Simulation summary

r2SCAN meta-GGA predicts that Cs2Mg5(BF4)12 (space group P-1, triclinic) has a mass per unit volume of 2.25 g/cm³, an energy relative to competing phases of 13 meV/atom and a crystal binding energy relative to isolated atoms of 5.16 eV/atom.
HSE06 hybrid DFT predicts that RbCaAl3Si5O16 (space group P3) has a theoretical band-gap energy of 5.00 eV.